Simulation summary

We ran HSE06 on the (111) surface of Pb3SnTe4 (P4/mmm) (ending in PbTe over PbTe and SnTe, from the bulk band edges) and found that its IP is 4.30 eV.
We ran r2SCAN on a neutral Fe vacancy defect (v_Fe) in Fe7Co2 (P-3m1) (site 1a at 0 0 0, Fe-rich) and found that its unrelaxed defect formation energy is 1.97 eV and its total moment difference (final − initial) is -1.5 μB.
We ran r2SCAN with HSE06 band edges on Y on La's site in LaY7O12 (C2/c) (remark: Its formation energy is below zero at every Fermi level, so either the crystal takes up this defect in bulk, or a competing phase that would limit it isn't listed) and found that its number of unpaired electrons in the 0 charge state is 0.00 and its number of unpaired electrons in the -1 charge state is 1.
When As on the Cu site (As_Cu) in aktashite (Cu6Hg3As4S12) (site 9b at 0.03 0.6 0) is calculated with r2SCAN with HSE06 band edges (remark: further charges may be stable), the (2+/1+) CTL above the VBM is 0.30 eV, the (2+/1+) CTL below the CBM is 0.95 eV, the (1+/0) CTL above the VBM is 0.38 eV and the (1+/0) CTL below the CBM is 0.87 eV.
When a HfNb2C2(0 0 1) slab (Immm) (terminated by half a plane of Hf, with C beneath) is calculated with r2SCAN, the outward shift δz of outer Hf atoms with respect to mid-slab is -0.20 Å.
We ran r2SCAN+rVV10 with HSE06 band edges on Cl substituting for Se (Cl_Se) in InSiSe3 (P-31m) (in the growth that favours it most) (remark: further charges may be stable) and found that its ΔH_f (E_F = E_VBM + E_g/2) is 0.23 eV.
We ran r2SCAN on a CdMo6S8(11-20) slab (R-3) (S-terminated, with S beneath) and found that its direction-averaged surface stress (tensile positive) is 0.4 N/m.
When the complex formed by Ga substituting for Cd and Ga substituting for Cd (Ga_Cd–Ga_Cd) in CdTe is calculated with HSE06 (remark: shallow levels aren't counted), the highest stable charge state q_max is 2 e and the lowest charge at which the defect is stable is 0 e.
We ran HSE06 on the complex formed by C substituting for O and Fe substituting for Ga (C_O–Fe_Ga) in β-Ga2O3 (remark: the host may rearrange around C_O–Fe_Ga(+5); C_O–Fe_Ga(+5) may not be converged) and found that its total magnetisation (charge state +5) is 4 μB.
When N on O's site next to interstitial H in cubic Y2O3 (Ia-3) is calculated with HSE06, the metastable (0/1-) CTL above the VBM is 5.43 eV, the metastable (0/1-) CTL below the CBM is 0.23 eV, the metastable (1-/2-) CTL above the VBM is 3.63 eV and the metastable (1-/2-) CTL below the CBM is 2.03 eV.
We ran r2SCAN+rVV10 with HSE06 band edges on a Cd vacancy defect (v_Cd) in ordered Mg0.125Cd0.875Te (F-43m) (site 4b at 0.5 0.5 0.5) (remark: further charges may be stable) and found that its (1-/2-) CTL above the VBM is 0.73 eV and its (1-/2-) CTL below the CBM is 1.03 eV.
When Sn on the Mg site (Sn_Mg) in Mg4SnSe6 (Cc) (site 4a at 0.13 0.1 0.79, in the growth that favours it most) is calculated with r2SCAN+rVV10 with HSE06 band edges (remark: further charges may be stable), the ΔH_f (E_F = E_VBM + E_g/2) is 0.33 eV.